scalar-relativistic r2SCAN predicts that an isolated pair of neutral Ca and Te atoms (lowest electronic state found, head-on collision, by centre-of-mass energy) (remark: not checked against measurements) has a distance of closest approach (at 1000 eV) of 0.606 Å and a distance of closest approach (at 3000 eV) of 0.4147 Å. ωB97M-V//ωB97X-D3(BJ) gives the reaction CClBr⁺(g) → CCl(g) + Br⁺(g) (remark: not checked against measurements) a dissociation energy at 0 K of 5.30 eV. PBEsol on r2SCAN+rVV10 geometries predicts that a free-standing (100) film of 4 cation layers cut from polar orthorhombic (Pca21) ZrO2 (polar axis c, with 2 × (O replaced by 2 F) on each face per 26 Å² cell) (remark: not checked against measurements) has a surface energy (mean of both faces, relative to the crystal and free HF and H2O at 0 K) of -1.03 J/m2, an energy relative to the bulk monoclinic (P21/c) phase and free HF and H2O at 0 K of -362.9 meV per cation, an energy of the crystal that it was cut from relative to the bulk monoclinic (P21/c) phase of 52.3 meV per cation, an energy change from the bare film (per O replaced by 2 F, taking up HF and giving off H2O, negative if favorable) of -2.258 eV and a magnitude of the difference between its faces' vacuum levels of 0.00 eV. scalar-relativistic Hartree-Fock predicts that the isolated neutral Ti–Ga diatomic system (lowest state found, impact parameter b = 0, vs. Ecm) (remark: not checked against measurements) has a distance of closest approach (at 1000 eV) of 0.526 Å and a distance of closest approach (at 3000 eV) of 0.3644 Å. transition-state theory on HSE06-D3(BJ)//r2SCAN+rVV10 predicts that the reaction N-H* + WCl5 → N-WCl4* + HCl at a full inhibitor layer of acetylacetone (enol) (bound by Hacac + NH2* → C5H7O2* + NH3; 3.4 per nm²), less one molecule per cell, on a-Si₃N₄ surface bearing 4.3 NH₂ groups and 4.3 NH groups per nm² (in-plane cell area 1.16 nm², pressure of the gas 10 Pa) (remark: not checked against measurements; from a constrained structure, not a true saddle; its edge-sharing tetrahedra may be unusually reactive; one patch of a glass that a learned potential made; the slab has a lower form; the true top may be higher; with estimated vibrations) has a Arrhenius activation energy of the reaction from the adsorbed state (400 °C) of 1.92 eV, a log10 of the rate constant of the reaction from the adsorbed state in s⁻¹ (400 °C) of -1.1 and a log10 of the reaction probability per collision (400 °C) of -7.7. rev-vdW-DF2 predicts that I in place of one Mo atom 1.5 Å below the Si-terminated Mo3Si(110) surface (I relaxes off the site) (remark: metastable, as the impurity lies lower away from the site) has a height of I above the clean surface's top atoms of 0.53 Å, a displacement of I from the lattice site of 2.06 Å, a distance from I to the nearest Si of 2.64 Å, a distance from I to the nearest Mo of 3.03 Å, a Bader charge of I of -0.35 e and a largest displacement of a host atom of 0.42 Å. DD-r2SCAN predicts that the (N_O + V_O) complex in monoclinic ZnGaInO₄ in P2/m, no. 10 (ordered-cation model, O site with local environment Ga×2, Zn×2, mean 1.99 Å, and O site with local environment Ga×2, Zn×2, mean 1.99 Å, N↑ − N↓ equivalent to 1 μB at q = +2 and 0 μB at q = +1, q = +2 not in its lowest-energy configuration but a metastable one) (remark: the pair isn't bound at some charges; such values missed their lab check) has a relaxation energy (charge +2, from the geometry of charge +1) of 0.98 eV, a Huang Rhys factor (charge +2, from the geometry of charge +1) of 30, an effective phonon energy (charge +2, along the +2/+1 configuration coordinate) of 27 meV, a relaxation energy (charge +1, from the geometry of charge +2) of 1.15 eV, a Huang Rhys factor (charge +1, from the geometry of charge +2) of 31 and an effective phonon energy (charge +1, along the +2/+1 configuration coordinate) of 33 meV. r2SCAN ΔSCF on r2SCAN+rVV10 geometries gives an O atom (in a molecule with no bond to the surface; bonded to H and C; donating an H bond to O) of intact adsorbed HCOOH on α-cristobalite SiO₂ (101) with a trimethylsiloxy grafting density of 2.4 nm⁻² and a surface OH density of 2.4 nm⁻² (areal coverage of 0.61 per square nanometer) (remark: its lab check passed, but had no case like this; one of several forms of this termination; at best metastable, as a reacted form is lower) a core-level O 1s binding energy (from the vacuum level of the adsorbate-free surface, calibrated to one measured line) of 538.88 eV, a core-level O 1s binding-energy shift (relative to the substrate's own line) of 1.61 eV, an initial-state part of the O 1s shift (relative to the substrate's own line) of 1.27 eV and a final-state (screening) part of the O 1s shift (relative to the substrate's own line) of 0.34 eV. transition-state theory on r2SCAN+rVV10 predicts that the reaction EtSH → SEt* + H* (by S-H scission; EtSH = ethanethiol) on clean Ru(0001) (in-plane cell area 1.01 nm², pressure of the gas 10 Pa) (remark: this method missed its lab check on sticking probabilities; with estimated vibrations) has a log10 of the net rate per site in s⁻¹, ignoring competing reactions (150 °C) of 4.5, a log10 of the net rate per site in s⁻¹, ignoring competing reactions (250 °C) of 4.5, a log10 of the net rate per site in s⁻¹, ignoring competing reactions (350 °C) of 4.4 and a log10 of the net rate per site in s⁻¹, ignoring competing reactions (450 °C) of 4.4. ωB97M-V//PBE0-D3(BJ) predicts that the gas-phase reaction BH2(SiMe3) → BH2 + SiMe3 (remark: not checked against measurements) has a bond dissociation enthalpy at 298 K of 371.2 kJ/mol, a Gibbs energy of reaction at 298 K and 1 bar of 327 kJ/mol, a Gibbs energy of reaction at 500 K and 1 bar of 297 kJ/mol and a Gibbs energy of reaction at 700 K and 1 bar of 267 kJ/mol. transition-state theory with Eckart tunneling on ωB97M-V//ωB97X-D3(BJ) predicts that the reaction of BCl₃ with SiH₂Cl₂ to form BCl₂SiHCl₂ and HCl in the gas phase (remark: not checked against measurements) has a log10 of the reaction probability per collision (100 °C, high-pressure limit) of -31.2, a log10 of the reaction probability per collision (200 °C, high-pressure limit) of -25.7, a log10 of the reaction probability per collision (300 °C, high-pressure limit) of -22.0 and a log10 of the reaction probability per collision (400 °C, high-pressure limit) of -19.4. ωB97M-V//ωB97X-D3(BJ) gives the gas-phase dissociation SnH(NMe2)⁺ → Sn(NMe2)⁺ + H (remark: not checked against measurements) a dissociation energy at 0 K of 1.32 eV.